DFT results

1. Nb-Be compound NbBe₃ [R3̄m]: DFT-r2SCAN 400–700 nm absorption cross section per volume of a sphere in water in the small-particle limit 12 μm²/μm³, 700–1350 nm absorption cross section per volume of a sphere in water in the small-particle limit 4.4 μm²/μm³
2. Ti-V-Co compound TiVCo₂ [P4/mmm]: DFT-r2SCAN 400–700 nm absorption cross section per volume of a sphere in water in the small-particle limit 6.9 μm²/μm³, 700–1350 nm absorption cross section per volume of a sphere in water in the small-particle limit 4.5 μm²/μm³
3. SC16 GaAs [Pa3̄]: DFT-r2SCAN 400–700 nm absorption cross section per volume of a sphere in water in the small-particle limit 5.0 μm²/μm³, 700–1350 nm absorption cross section per volume of a sphere in water in the small-particle limit 0.99 μm²/μm³
4. CaSc2MgZn4 [R-3m]: DFT-r2SCAN 400–700 nm absorption cross section per volume of a sphere in water in the small-particle limit 18 μm²/μm³, 700–1350 nm absorption cross section per volume of a sphere in water in the small-particle limit 7.6 μm²/μm³
5. Ir-Pt-Ga compound IrPtGa₄ [I4₁/amd]: DFT-r2SCAN 400–700 nm absorption cross section per volume of a sphere in water in the small-particle limit 27 μm²/μm³, 700–1350 nm absorption cross section per volume of a sphere in water in the small-particle limit 2.2 μm²/μm³
6. Y-Pd-Ga compound Y₂Pd₃Ga₄ [Cmce]: DFT-r2SCAN 400–700 nm absorption cross section per volume of a sphere in water in the small-particle limit 23 μm²/μm³, 700–1350 nm absorption cross section per volume of a sphere in water in the small-particle limit 4.5 μm²/μm³
7. Mg-Zn compound Mg₆Zn₇ [R3̄m]: DFT-r2SCAN 400–700 nm absorption cross section per volume of a sphere in water in the small-particle limit 6.0 μm²/μm³, 700–1350 nm absorption cross section per volume of a sphere in water in the small-particle limit 1.7 μm²/μm³
8. CrAl3 [Pm-3m]: DFT-r2SCAN 400–700 nm absorption cross section per volume of a sphere in water in the small-particle limit 12 μm²/μm³, 700–1350 nm absorption cross section per volume of a sphere in water in the small-particle limit 4.9 μm²/μm³
9. Pd15GaBi4 [P4/mmm]: DFT-r2SCAN 400–700 nm absorption cross section per volume of a sphere in water in the small-particle limit 12 μm²/μm³, 700–1350 nm absorption cross section per volume of a sphere in water in the small-particle limit 3.2 μm²/μm³
10. Nb12ZnGa3 [Pmmm]: DFT-r2SCAN 400–700 nm absorption cross section per volume of a sphere in water in the small-particle limit 11 μm²/μm³, 700–1350 nm absorption cross section per volume of a sphere in water in the small-particle limit 4.5 μm²/μm³
11. Sc-Au-Zn compound ScAu₈Zn₂ [C2/m]: DFT-r2SCAN 400–700 nm absorption cross section per volume of a sphere in water in the small-particle limit 16 μm²/μm³, 700–1350 nm absorption cross section per volume of a sphere in water in the small-particle limit 3.3 μm²/μm³
12. ordered YAs₀.₅P₀.₅ [R3̄m]: DFT-r2SCAN 400–700 nm absorption cross section per volume of a sphere in water in the small-particle limit 12 μm²/μm³, 700–1350 nm absorption cross section per volume of a sphere in water in the small-particle limit 4.0 μm²/μm³
13. Ba-Pd-Cu-Sn compound Ba₂PdCu₃Sn₄ [P4̄m2]: DFT-r2SCAN 400–700 nm absorption cross section per volume of a sphere in water in the small-particle limit 25 μm²/μm³, 700–1350 nm absorption cross section per volume of a sphere in water in the small-particle limit 5.9 μm²/μm³
14. Y-Fe-Al compound YFeAl₂ [Cmcm]: DFT-r2SCAN 400–700 nm absorption cross section per volume of a sphere in water in the small-particle limit 16 μm²/μm³, 700–1350 nm absorption cross section per volume of a sphere in water in the small-particle limit 4.7 μm²/μm³
15. erbium osmium boride ErOsB₂ [Pnma]: DFT-r2SCAN 400–700 nm absorption cross section per volume of a sphere in water in the small-particle limit 12 μm²/μm³, 700–1350 nm absorption cross section per volume of a sphere in water in the small-particle limit 4.6 μm²/μm³
16. La-Hf-Ta-Ir compound LaHfTaIr₂ [I4̄m2]: DFT-r2SCAN 400–700 nm absorption cross section per volume of a sphere in water in the small-particle limit 15 μm²/μm³, 700–1350 nm absorption cross section per volume of a sphere in water in the small-particle limit 6.2 μm²/μm³
17. yttrium zirconium nitride YZr₅N₄ [C2/m]: DFT-r2SCAN 400–700 nm absorption cross section per volume of a sphere in water in the small-particle limit 20 μm²/μm³, 700–1350 nm absorption cross section per volume of a sphere in water in the small-particle limit 5.8 μm²/μm³
18. La-Au compound La₃Au₂ [P4/mbm]: DFT-r2SCAN 400–700 nm absorption cross section per volume of a sphere in water in the small-particle limit 34 μm²/μm³, 700–1350 nm absorption cross section per volume of a sphere in water in the small-particle limit 4.2 μm²/μm³
19. Hf-Ta-W compound HfTaW₁₄ [Cmmm]: DFT-r2SCAN 400–700 nm absorption cross section per volume of a sphere in water in the small-particle limit 11 μm²/μm³, 700–1350 nm absorption cross section per volume of a sphere in water in the small-particle limit 4.2 μm²/μm³
20. Sc-Ni-Ru compound Sc₅NiRu₄ [P4/mmm]: DFT-r2SCAN 400–700 nm absorption cross section per volume of a sphere in water in the small-particle limit 16 μm²/μm³, 700–1350 nm absorption cross section per volume of a sphere in water in the small-particle limit 8.6 μm²/μm³
21. BaZrSb2 [R-3m]: r²SCAN+rVV10 400–700 nm absorption cross section per volume of a sphere in water in the small-particle limit 14 μm²/μm³, 700–1350 nm absorption cross section per volume of a sphere in water in the small-particle limit 6.7 μm²/μm³
22. Mg-Ir-Zn compound Mg₂IrZn₃ [R3̄m]: DFT-r2SCAN 400–700 nm absorption cross section per volume of a sphere in water in the small-particle limit 15 μm²/μm³, 700–1350 nm absorption cross section per volume of a sphere in water in the small-particle limit 5.8 μm²/μm³
23. MnRh3Ge2 [P63/mmc]: DFT-r2SCAN 400–700 nm absorption cross section per volume of a sphere in water in the small-particle limit 16 μm²/μm³, 700–1350 nm absorption cross section per volume of a sphere in water in the small-particle limit 5.3 μm²/μm³
24. lanthanum platinum zinc germanide La₂Pt₄ZnGe₃ [P4̄m2]: DFT-r2SCAN 400–700 nm absorption cross section per volume of a sphere in water in the small-particle limit 20 μm²/μm³, 700–1350 nm absorption cross section per volume of a sphere in water in the small-particle limit 7.3 μm²/μm³